Simulation summary

r2SCAN run on tetragonal AgAu4Nb [P4/mmm] finished: D(E) averaged from about 0.4 eV below to about 0.4 eV above EF = 0.470 states/eV per atom
rVV10 run on cubic InYb3C [Pm-3m], Mg_In, 1 in 8 (remark: doubtful) finished: D(E) averaged from about 0.4 eV below to about 0.4 eV above EF = 1.218 states/eV per atom